DFT results

Formula, Symmetry, Case, Functional, Remark, Result
CF₃⁺ formation by elimination of neutral SbCl₂ from gas-phase Sb(CF₃)Cl₂⁺, -, -, ωB97M-V//ωB97X-D3(BJ), not checked against measurements, reaction energy for dissociation at 0 K 1.31 eV
the aqueous cleavage of the Si-Ge bond of SiH2F-GeH3 (a cluster model of SiGe) by HF2⁻, -, "3 further explicit waters, etchant at 1 mol/L, associative path", ωB97M-V/C-PCM//B3LYP-D4, this method missed its lab check; the change with temperature is unreliable; ωB97M-V's barriers for Ge and SiGe are far above those from measured etch rates, "log10 k (Eyring, per bond, k in s⁻¹, 80 °C, 1 M etchant) 5.2"
α-quartz SiO₂, P3₂21, "fluorine–hydrogen complex (Fᵢ–Hᵢ), charge 0, C1 symmetry, local vibrational mode: the highest of 3, mainly a stretch of O-H", DFT-r2SCAN, -, harm. freq. 3670 cm^-1; harmonic frequency calculated in the 72-atom host supercell with one k-point 3639 cm^-1; harmonic vibrational frequency of the deuterated defect (H → D) 2673 cm^-1; harmonic vibrational frequency with ¹⁸O substituted for ¹⁶O at an O site 0.97 Å from the defect H atom 3659 cm^-1
SrAg₄Sb₂, R3̄m, after r2SCAN structural relaxation, r²SCAN+SOC + Boltzmann transport with a constant mean free path, not checked against measurements, transverse orbital magnetoresistance Δρ/ρ at Bλ = 100 T nm (averaged over three axes) 1.6 %; transverse orbital magnetoresistance Δρ/ρ at Bλ = 1000 T nm (averaged over three axes) 63 %; three-axis-averaged longitudinal orbital magnetoresistance at Bλ = 100 T·nm 0.53 %; three-axis-averaged longitudinal orbital magnetoresistance at Bλ = 1000 T·nm 17 %
gaseous TeH(NCO), -, name: hydrido(isocyanato)tellurium, B2GP-PLYP-D3(BJ)//ωB97X-D3(BJ), not checked against measurements, vertical IP 8.78 eV; ionization energy (adiabatic) 8.68 eV; VEA 0.42 eV; adiabatic electron affinity Eea 1.60 eV; VDE of the anion 2.87 eV
gas-phase dissociation GaMe2(iPr) → GaMe2 + iPr, -, -, CCSD(T)//ωB97X-D3(BJ), not checked against measurements, dissociation energy at 0 K 2.92 eV
the gas-phase dissociation Ru(allyl)(CO)3 → Ru(CO)3 + allyl, -, -, ωB97M-V//ωB97X-D3(BJ), not checked against measurements, dissociation energy at 0 K 2.69 eV
surface-bound Si₂H₆ on silicon-terminated CoSi₂(111), -, -, r²SCAN+rVV10//rev-vdW-DF2, "the same calculation in rev-vdW-DF2 missed its lab check; an adsorbed state has a lower form, perhaps behind a barrier", adsorption energy E_ads (negative = bound) -0.33 eV; reaction energy of formation from gaseous SiH₄ and gaseous H₂ -0.21 eV
gaseous ZrI, -, name: zirconium monoiodide, binary-encounter-Bethe (BEB) theory on Hartree-Fock orbitals with an ωB97M-V threshold, not checked against measurements; Hartree-Fock's electronic state may differ from DFT's; a ground state's spin is unsure, peak total electron-impact ionisation cross-section 12.0 Å²; electron kinetic energy at the ionisation cross-section peak (E_peak) 49 eV
Mo, Im3̄m, "hydrogen interstitial defect (Hᵢ), energetically preferred site, H with 4 neighboring Mo, referenced to H₂ gas", PBEsol on rescaled r²SCAN geometries, -, heat of solution without zero-point correction 0.47 eV; dissolution energy with r2SCAN zero-point correction 0.59 eV
carbon adatom layer on the CoSi(100) surface exposing both cobalt and silicon, -, simulation cell of 1.17 nm² in the surface plane, rev-vdW-DF2, the surface itself rearranges, work function Φ at 0.9 nm⁻² 4.81 eV; average QTAIM (Bader) charge per adsorbate at 0.9 nm⁻² -1.89 e; work function Φ at 3.4 nm⁻² 4.78 eV; average QTAIM (Bader) charge per adsorbate at 3.4 nm⁻² -1.85 e; work function Φ at 5.1 nm⁻² 4.93 eV; average QTAIM (Bader) charge per adsorbate at 5.1 nm⁻² -1.56 e
amorphous InGaZnO4 of low density (5.53 g/cm³), -, "O atom (bonded to 2 In, 1 Ga and 1 Zn at 1.84 to 2.45 Å), defect-free, quenched sample 5", LAK on r²SCAN geometries, such values missed their lab check; a learned potential made the glass, NQCC C_Q for ¹⁷O 3.29 MHz
H interstitial near the amorphous SiO₂/amorphous InGaZnO₄ interface, -, "on the a-SiO₂ side, 1.5 Å from interface 1, bonds: 1 O at charge +1, 1 In and 1 Zn at charge -1", HISS, one site in one model; one charge is only metastable; not converged with the cell's size; its depth differs with its charge; the same calculation in HSE06 missed its lab check, "ε(+1/-1) − E_VBM, a-InGaZnO₄ 4.87 eV"
gas-phase reaction InH2(NCO) → InH2 + NCO, -, -, a collision-limit estimate on r²SCAN-D4//PBE0-D3(BJ), not checked against measurements, upper limit of log10 k∞ (k∞ in s⁻¹) at 200 °C -24.6; upper limit of log10 k∞ (k∞ in s⁻¹) at 300 °C -17.2; upper limit of log10 k∞ (k∞ in s⁻¹) at 400 °C -12.1
zinc-blende CdS, -, molybdenum atom occupying a cadmium lattice site (Mo_Cd), DD-RSH-CAM, -, ZPL energy for hole capture by the +1 charge state 1.54 eV; E_rel (h⁺ capture at q = +1) 0.66 eV; mean energy of the phonons coupled to hole capture by a centre of charge +1 35 meV; lower limit of the Huang-Rhys parameter for hole capture at q = +1 18.9; classical activation barrier to radiationless hole capture at a centre of charge +1 0.30 eV; luminescence band maximum for radiative capture of a hole by the defect with charge +1 0.89 eV
a 5-layer stack of BN in Ab Ba Ab Ba Ab stacking, -, "sites lettered from the bottom, anions in capitals", rev-vdW-DF2, not checked against measurements, vdW gap d_vdW between layers 1 and 2 from the bottom (atomic plane to atomic plane) 3.284 angstrom; vdW gap d_vdW between layers 2 and 3 from the bottom (atomic plane to atomic plane) 3.271 angstrom; vdW gap d_vdW between layers 3 and 4 from the bottom (atomic plane to atomic plane) 3.271 angstrom; vdW gap d_vdW between layers 4 and 5 from the bottom (atomic plane to atomic plane) 3.284 angstrom
HfZrO₄, Cmmm, phosphorus atom occupying a zirconium lattice site (P_Zr), DFT-HSE06, -, "nearest-neighbour distance dNN of P (neighbour: O), charge +1 1.56 angstrom; P dopant offset from the lattice site at q = +1 0.69 angstrom; nearest-neighbour distance dNN of P (neighbour: O), charge -1 1.67 angstrom; P dopant offset from the lattice site at q = -1 0.54 angstrom"
surface-bound CH₂CHC on silicon-terminated Mo₃Si(110), -, -, rev-vdW-DF2, this method missed its lab check, reaction energy of formation from gaseous CH₄ and gaseous H₂ 2.96 eV
CaF₂(111), -, "ligand transfer F* + Al(CH3)3 → CH3* + AlF(CH3)2, which hands CH3 to a top Ca atom (originally bonded to 7 F), lateral cell area of 1.52 nm²", HSE06-D3(BJ)//r²SCAN+rVV10, r2SCAN+rVV10 missed its lab check on barriers; no saddle was found; the barrier may be largely the molecule's release from another site; the ligand ends on another atom, "activation energy Ea, referenced to the adsorbed state 2.70 eV"
bixbyite In₂O₃, -, "tungsten atom occupying an indium lattice site (W_In), In site with C2 symmetry, charge state +3, free-carrier scattering neglected, defect concentration 1 × 10²⁰ cm⁻³", r²SCAN + T-matrix and Boltzmann transport, this method missed its lab check on dopants that give free carriers; the defect's scattering is probably a little low, κ_lat at 300 K with boundary scattering (L = 20 nm) 3.17 W/m-K; κ_lat at 300 K with boundary scattering (L = 100 nm) 5.01 W/m-K; κ_lat at 300 K with boundary scattering (L = 1000 nm) 8.36 W/m-K
aqueous-phase ligand exchange equilibrium [Ir(H₂O)₆]³⁺ + NH₃ ⇄ [Ir(NH₃)(H₂O)₅]³⁺ + H₂O, -, -, LC-ωPBE-D3(BJ)/SMD//B3LYP-D4 with no outer waters, the same calculation in ωB97M-V/SMD missed its lab check; the method's mean absolute error on like measurements is 8.8 log units, log K for binding at 25 °C 16.2
fluorinated (1̄11) surface of monoclinic HfO₂ with 18.3 F atoms per nm², -, "etch step *HfF5 + HCl(g) → *HfF5-Cl + H (on 1 F) (HCl splitting its H-Cl bond), lateral cell area of 1.31 nm²", HSE06-D3(BJ)//r²SCAN+rVV10, "not checked against measurements; other bonds change too; the product isn't quite the equation's; the surface is metastable, as it has a lower form", "Ea,rev 0.65 eV"
H₂* on Al/Co-terminated CoAl(110), -, -, r²SCAN+rVV10//rev-vdW-DF2, "the same calculation in rev-vdW-DF2 missed its lab check; some starts fell apart, so it may be short-lived; the slab's lower magnetic state isn't used", adsorption energy E_ads (negative = bound) -0.04 eV
reaction C₂F₃(g) + e⁻ → C₂F₂⁻(g) + F(g), -, parent molecule: trifluorovinyl radical, r²SCAN-D4//ωB97X-D3(BJ), not checked against measurements, thermodynamic threshold energy at 0 K 2.70 eV
wurtzite Al₀.₇₅Y₀.₂₅N(0001) thin-film capacitor with its top and bottom Cu(111) electrodes shorted together, -, "8 cation monolayers, chemically ordered with zigzag rows of the minor cation, single-domain state, abrupt contacts to fcc Cu strained onto the film", PBEsol with a finer k-mesh on r²SCAN+rVV10 geometries, the same calculation in r2SCAN+rVV10 missed its lab check; includes any change in the interface's bonding, change in the interfacial barrier EC − EF on ferroelectric switching (P away from minus toward the electrode) -0.09 eV
"single Rh atom on free-standing monolayer 1H-MoSe₂ with a V_MoSe3 vacancy complex (one Mo and three neighbouring Se, cut from the upper face)", -, landing site for approach from below, r²SCAN+rVV10, -, Bader charge of Rh -0.12 e; site-projected moment of Rh (Hirshfeld scheme) 0.03 Bohr magnetons; net magnetic moment (spin) 1 Bohr magnetons; shortest Rh-Se distance 2.39 angstrom; shortest Rh-Mo distance 2.78 angstrom
neutral F atom interacting with a neutral Nb atom in vacuum, -, "lowest state found, head-on (180° c.m. scattering), c.m. energies", scalar-relativistic LDA, not checked against measurements, closest-approach distance at 1000 eV 0.4508 angstrom; closest-approach distance at 3000 eV 0.2952 angstrom
gaseous ZnCl(C2H4), -, name: chloro(ethylene)zinc, ωB97M-V//ωB97X-D3(BJ), not checked against measurements, adiabatic electron affinity EA_ad (anion fragments into a weakly bound complex) 1.86 eV
gaseous IrClBr3⁻, -, anion of: tribromochloroiridium, ωB97M-V//ωB97X-D3(BJ), -, ground-state multiplicity 3
alpha-GeTe, R3m, "iron atom occupying a germanium lattice site (Fe_Ge), μi = μi(pure element) for every species", rev-vdW-DF2 with HSE06 band edges, not checked against measurements, defect formation energy with EF halfway between the VBM and CBM 1.22 eV; thermodynamically stable charge state at EF = E_VBM + Eg/2 0.00 e
4H-SiC, P63mc, "Fe migration by the interstitial mechanism, path: the lowest for long-range travel within one plane, charge 0", DFT-r2SCAN, not checked against measurements, activation barrier for hopping 2.11 eV
non-symmetric (3̄ 0 1̄)/(5 3̄ 4) boundary between C11b WSi₂ crystallites misoriented by 45°, -, -, DFT-r2SCAN, not checked against measurements, grain boundary energy (γgb) 2.02 J/m^2